We ran HSE06 on Re2Hg3O8S2 (space group R-3m) and found that its volume per atom is 22.9 A^3/atom.

We ran r2SCAN+rVV10 on ScLuHo2S6 (space group R3) and found that its volume per atom is 23.4 A^3/atom.

We ran r2SCAN on PbBaTeO6 (space group P6_322) and found that its volume per atom is 16.6 A^3/atom.

We ran r2SCAN on ordered Ba0.5Sr0.5Rh2As2 (space group P4/mmm) and found that its volume per atom is 20.6 A^3/atom.